Computed values

amorphous SiO2 with 4.1 OH per nm², surface O atom (bonded to Si, and to Si of the adsorbate; 0.4 Å below the adsorbate-free surface's top heavy atom) beside the adsorbed product of the step O-H* + Si(nPr)Cl3 → O-Si(nPr)Cl2* + HCl, coverage 0.69 per nm² by r2SCAN on r2SCAN+rVV10 geometries (remark: one small patch, and a learned potential made the glass; the surface is metastable, as it has a lower form; the product may have lower forms) -> net Bader charge of the oxygen atom in the ground state -1.62 e, Bader charge on O in the core-hole state, including the charge of the hole -0.91 e
Si(100)-(2×1) with two Cl atoms per dimer, one at each end, O atom (in C7H6O; bonded to C, and to Si of the surface) of reacted benzaldehyde (inserted into a surface Si-Si bond), adsorbed at a surface density of 0.85 × 10¹⁴ per cm² by r2SCAN on r2SCAN+rVV10 geometries (remark: other products may be lower) -> net Bader charge of the oxygen atom in the ground state -1.38 e, Bader charge on O in the core-hole state, including the charge of the hole -0.82 e, core-hole-induced increase in the adsorbate's Bader electron count (overestimates CT) 0.29
TiN(001)/a-Al₂O₃/TiN(001) MIM structure with 5.2 added oxygen atoms per nm², O atom (bonded to 2 Al at 1.82 to 2.02 Å and 1 Ti at 1.86 Å; bonded to the added Al; 2.0 Å into the amorphous Al2O3 from the electrode's outer plane) at Al on Ti's site (2.0 Å into the amorphous Al2O3 from the electrode's outer plane) in a stack by DFT (r2SCAN) (remark: one small model of the interface; the stack has a lower, rebuilt form; includes a wider rearrangement of the stack; atoms move off their sites) -> ground-state net Bader charge on the oxygen atom -1.47 e, core-hole-induced increase in on-site electron occupation for bands within about 1 eV of EF 0.00
InGaZnO4 (space group P2/m), interstitial N, Ga and Zn ordered in rows, charge +3, atom: O with 1 N at 1.26 Å and 1 Ga at 2.19 Å, 1.3 Å from the defect by DFT (r2SCAN) -> net Bader charge on O in the ground state -0.68 e
a-HfO₂ (6.7 OH/nm²), surface O atom (bonded to H and Hf, and to Sn of the adsorbate; donating an H bond to O; 1.7 Å below the adsorbate-free surface's top heavy atom; one of 2 alike) beside reacted Sn(NMe2)4 (turned into C8H25N4Sn (with H from the slab, on Hf and O)), adsorbed at a surface density of 0.84 × 10¹⁴ per cm² by r2SCAN on r2SCAN+rVV10 geometries (remark: one small patch, and a learned potential made the glass; other products may be lower) -> net Bader charge of the oxygen atom in the ground state -1.34 e, Bader charge on O in the core-hole state, including the charge of the hole -1.01 e, peak-to-peak variation of the initial-state oxygen 1s shift among like atoms 0.06 eV
rutile TiO₂ (space group P4₂/mnm), hydrogen–hydrogen complex (Hᵢ–Hᵢ), net charge +2 e by DFT (r2SCAN) -> net Bader charge of one oxygen atom located 0.9 Å from the centre of the defect -1.32 e, net Bader charge of one titanium atom located 1.8 Å from the centre of the defect 2.31 e, net Bader charge of one oxygen atom located 2.1 Å from the centre of the defect -1.31 e, net Bader charge of one titanium atom located 2.2 Å from the centre of the defect 2.32 e, net Bader charge of one oxygen atom located 2.2 Å from the centre of the defect -1.19 e, net Bader charge of one oxygen atom located 2.3 Å from the centre of the defect -1.17 e
antiferrodistortive SrTiO₃, fluorine incorporated on the oxygen sublattice, charge +1, on the O site with 2 Ti at 1.96 Å and 4 Sr at 2.67 to 2.85 Å by DFT (r2SCAN) -> net Bader charge of one oxygen atom located 5.5 Å from the centre of the defect -1.29 e
rutile SnO2 (space group P42/mnm), Pd on Sn's site, charge 0, atom: O with 1 Pd at 2.02 Å and 2 Sn at 2.07 Å, 2.0 Å from the defect by DFT (r2SCAN) -> net Bader charge on O in the ground state -1.11 e, Bader charge difference Δq of O (defective minus pristine crystal) 0.18 e
Ru(0001) slab with H adatoms in threefold fcc sites at full monolayer coverage, O atom (in C4H9O; bonded to C, and to 3 Ru of the surface) of reacted butanal (turned into C4H9O (with H from the slab, on Ru)), adsorbed at a surface density of 0.99 × 10¹⁴ per cm² by r2SCAN on r2SCAN+rVV10 geometries (remark: other products may be lower) -> net Bader charge of the oxygen atom in the ground state -1.04 e, Bader charge on O in the core-hole state, including the charge of the hole -0.70 e, core-hole-induced increase in the adsorbate's Bader electron count (overestimates CT) 0.57
bixbyite In₂O₃ (space group Ia3̄), beryllium incorporated on the indium sublattice, charge state -1, at the In site coordinated by 6 O at 2.13–2.23 Å by DFT (r2SCAN) -> average partial charge from Bader analysis of 2 oxygen atoms 1.6 Å away from the defect center -1.44 e, net Bader charge of one oxygen atom located 1.7 Å from the centre of the defect -1.43 e, average partial charge from Bader analysis of 2 oxygen atoms 2.9 Å away from the defect center -1.27 e, net Bader charge of one oxygen atom located 3.1 Å from the centre of the defect -1.26 e, average partial charge from Bader analysis of 2 indium atoms 3.2 Å away from the defect center 1.92 e, average partial charge from Bader analysis of 2 indium atoms 3.3 Å away from the defect center 1.92 e
bare α-Al2O3(0001), surface O atom (bonded to 5 Al; 2.2 Å below the adsorbate-free surface's top heavy atom) beside reacted Ta(NMe2)5 (split into C8H24N4Ta (on Al and O) and C2H6N (on Al)), coverage 0.73 per nm² by r2SCAN on r2SCAN+rVV10 geometries (remark: other products may be lower) -> net Bader charge of the oxygen atom in the ground state -1.70 e, Bader charge on O in the core-hole state, including the charge of the hole -0.99 e
0.25 ML O(fcc)/Ir(111)-(2×2), O atom (bonded to H and C; donating an H bond to O) of intact adsorbed HCOOH, adsorbed at a surface density of 0.98 × 10¹⁴ per cm² by r2SCAN on r2SCAN+rVV10 geometries -> net Bader charge of the oxygen atom in the ground state -1.22 e, Bader charge on O in the core-hole state, including the charge of the hole -0.74 e, core-hole-induced increase in the adsorbate's Bader electron count (overestimates CT) 0.51
hydroxylated monoclinic ZrO2(-111), with 4.5 bridging OH per nm², O atom (in CH3O3S; bonded to S, and to Zr of the surface; one of 2 alike) of reacted MeSO3H (split into CH3O3S (on Zr) and H (on O)), coverage 0.75 per nm² by r2SCAN on r2SCAN+rVV10 geometries (remark: other products may be lower) -> net Bader charge of the oxygen atom in the ground state -1.38 e, Bader charge on O in the core-hole state, including the charge of the hole -0.79 e, core-hole-induced increase in the adsorbate's Bader electron count (overestimates CT) 0.16, peak-to-peak variation of the initial-state oxygen 1s shift among like atoms 0.22 eV
added oxygen atom in amorphous W₄N, in one cell, at the highest saddle of the easiest endless path, with nearby atoms W 1.93, W 1.95, W 2.16, W 2.19 Å away by DFT (r2SCAN) (remark: a learned potential made the glass) -> Bader charge QB of oxygen -1.26 e, O partial volume (approx.) 7.8 Å³, max. displacement u_max of the host atoms (reached by W) 0.34 angstrom
cubic Mg1 O1 (space group Fm3̄m), nitrogen incorporated on the oxygen sublattice, charge -1, atom: O with 6 Mg at 2.06 to 2.14 Å, 3.0 Å from the defect by DFT (r2SCAN) -> net Bader charge on O in the ground state -1.67 e, Bader charge difference Δq of O (defective minus pristine crystal) 0.00 e
monoclinic ordered Hf₀.₅Zr₀.₅O₂ (space group Pc), vacant oxygen site, polar orthorhombic phase, alternating Hf/Zr (001) layers, charge state -2, O site coordinated by 2 Hf (2.13–2.25 Å) and 2 Zr (2.13–2.26 Å) by DFT (r2SCAN) (remark: the vacancy's electrons may be shared out unevenly) -> average partial charge from Bader analysis of 2 oxygen atoms 3.6 Å away from the defect center -1.33 e, net Bader charge of one oxygen atom located 3.9 Å from the centre of the defect -1.33 e, net Bader charge of one oxygen atom located 4.2 Å from the centre of the defect -1.33 e
cubic Al1 Rh1 (space group Pm3̄m), one O atom captured by the Al monovacancy, O coordination: 4 Al + 1 Rh, one Rh atom shifted from Rh site to Al site by DFT (r2SCAN) -> QTAIM atomic charge q(O) -1.65 e, oxygen atomic volume V from Bader partitioning 11.3 Å³
hydroxylated (111)-oriented slab of bixbyite Y₂O₃ with 3.1 bridged OH groups per nm², surface O atom (bonded to 3 Y; 0.6 Å below the surface's top heavy atom; one of 9 alike) by r2SCAN on r2SCAN+rVV10 geometries -> net Bader charge of the oxygen atom in the ground state -1.46 e, Bader charge on O in the core-hole state, including the charge of the hole -0.85 e, peak-to-peak variation of the initial-state oxygen 1s shift among like atoms 0.15 eV
beta-Ga2O3 (space group C2/m), N on O's site next to interstitial Ga, charge 0, on the O site with 3 Ga at 1.84 to 1.94 Å, atom: O with 3 Ga at 1.81 to 1.88 Å, 1.9 Å from the defect by DFT (r2SCAN) -> net Bader charge on O in the ground state -1.32 e, Bader charge difference Δq of O (defective minus pristine crystal) -0.02 e